crystal & space group & system & theory & remark & result \\
\hline
aqueous cleavage of the Ge-Ge bond of GeH3-GeH3 (a cluster model of germanium) by water (helped by NH3) & - & 3 further explicit waters, etchant at 1 mol/L, direct path with no adduct & ωB97M-V/SMD//B3LYP-D4 & this method missed its lab check & ΔE_elec of the reactant complex vs. separated reactants -23.9 kJ/mol; electronic energy of the first transition state relative to the separated reactants (Ge-O forms, Ge-Ge breaks and H transfer) 69.4 kJ/mol; relative electronic energy of the bond-cleaved intermediate with a new group on the central atom (separated reactants as zero) 57.7 kJ/mol; electronic energy of the hydrogen-transfer transition state (TS2) referenced to the infinitely separated reactants 96.1 kJ/mol; product complex (PC) electronic energy relative to infinitely separated reactants -0.8 kJ/mol \\
product complex of the gas-phase ligand exchange Ni(acac)2 + Al(CH3)3 → Ni(acac)(CH3) + Al(acac)(CH3)2 & - & triplet; acac: acetylacetonate & ωB97X-D3(BJ) & a ground state's spin is unsure & entropy difference ΔS vs. free reactants (298 K, 1 bar) -192.7 J/(mol K) \\
polar orthorhombic (Pca21) HfO2 with Sc on 6.25% of the cation sites and Mo on 3.12% of the cation sites & - & stress-free, one quasi-random Hf29Sc2MoO64 cell & r2SCAN+rVV10 & - & average clamped static dielectric constant 22.1; ε_11^S (static, a = long axis) 19.4; static dielectric constant along b at fixed strain 24.0; static dielectric constant parallel to the polarization axis c at constant strain 23.1 \\
nitrided SiO2 film on the polar 4H-SiC surfaces & - & O atom (bonded to 2 Si at 1.59 to 1.60 Å with an angle of 139°; 4.8 Å from the defect's centre; 3.5 Å into the amorphous SiO2 from the interface at the C face (000-1) of 4H-SiC) at an O vacancy (charge 0; 4.3 Å into the amorphous SiO2 from the interface at the C face (000-1) of 4H-SiC) in a stack & PBEsol ΔSCF on HSE06 geometries & atoms' shifts narrowly missed their lab check; one small model of the interface & O 1s binding energy shift relative to the average inside the defect-free amorphous SiO2 -0.12 eV; initial-state component of the O 1s binding-energy shift, referenced to the average peak position inside the pristine a-SiO2 -0.22 eV; ΔBE(O 1s), final-state component, w.r.t. avg. BE inside defect-free a-SiO2 0.10 eV \\
rs-AlN with 8.33 cation% Mg and 4.17 cation% V & - & stress-free, one quasi-random Al42Mg4V2N48 cell & r2SCAN+rVV10 & not checked against measurements & lattice constant a 4.063 Å \\
(101) surface of α-cristobalite SiO2 bearing 2.4 trimethylsiloxy and 2.4 OH groups per square nanometer & - & Cl atom (bonded to Ga; one of 3 alike) of intact adsorbed GaCl3, coverage 0.61 per nm² & HSE06 ΔSCF on r2SCAN+rVV10 geometries & its lab check passed, but had no case like this; one of several forms of this termination & Cl 2p3/2 binding energy (referenced to the vacuum level of the adsorbate-free surface, calibrated to one measured line) 204.22 eV \\
reactant complex of the gas-phase protolysis Co(tmeda)Cl2 + HN(CH3)2 → Co(N(CH3)2)(tmeda)Cl + HCl & - & quartet; tmeda: tetramethylethylenediamine & ωB97X-D3(BJ) & - & r(Co–Cl) of the scissile bond 2.32 Å; MBO of the Co–Cl bond that breaks in the reaction 0.71; r(H–N) of the scissile bond 1.02 Å; MBO of the H–N bond that breaks in the reaction 0.94; Co–N separation for the bond created by the reaction 2.18 Å; Mayer bond index of the Co-N bond that the reaction creates 0.38 \\
reaction Rh(acac)(cod)* → Rh(acac)* + cod* on Rh(111) precovered with 23.5 B per nm² & - & 1.57 nm² cell, acac: acetylacetonate, cod: 1,5-cyclooctadiene & RPBE//rev-vdW-DF2 & the layer has a lower arrangement that the search missed; the barrier may be far too high, as the path may not begin at the reactant's lowest pose; the surface itself rearranges; the layer rearranges into a higher form than its reference, and a lower one may exist; the search may have missed a lower arrangement of the layer; the path may rise further; only an estimate, as no saddle converged & transition-state energy referenced to the vapour-phase reactant 0.21 eV \\
V_P near the interface of a HfO2 layer on the In-terminated InP(001) surface & - & 8.0 Å into the InP from interface 1, the upper cation-terminated (001) face of InP against HfO2, at a site bonded to 4 In & HSE06 & one site in one model & total spin moment in charge state 0 1 Bohr magnetons; smallest In-In interatomic distance across the vacant site (charge state 0) 3.20 Å; Hirshfeld spin population of the most spin-polarized atom, In, charge state 0 0.27 Bohr magnetons \\
zinc-blende GeSi & F-43m & Cr on Ge's site & HSE06 & unreliable, as a larger cell changes the relaxation energy greatly; this method missed its lab check on levels & Franck–Condon shift for hole capture at charge -1 0.20 eV \\
hydroxylated m-HfO2(-111) termination (per nm²: 2.3 terminal OH, 2.3 μ-OH, 2.3 H2O) & - & C atom (in C6H19HfN3; bonded to 3 H and N; C-N 1.47 Å; one of 2 alike) of reacted Hf(NMe2)4 (split into C6H19HfN3 (with H from the slab, on Hf and O) and C2H7N (with H from the slab, with no bond to the surface)), coverage 0.76 per nm² & r2SCAN+rVV10 & other products may be lower & smallest bonded C–H distance 1.09 Å; longest C–H bond length 1.10 Å; Δz above the uppermost heavy atom of the adsorbate-free surface 3.1 Å \\
Ge/Sn co-substituted Pca2₁ ZrO2 (Ge on 3.12% of cation sites, Sn on 3.12% of cation sites) & - & stress-free, one quasi-random Zr30GeSnO64 cell & HSE06 & not checked against measurements & Hill bulk modulus, B_H 180 GPa; isotropic aggregate shear modulus, (G_V + G_R)/2 95 GPa \\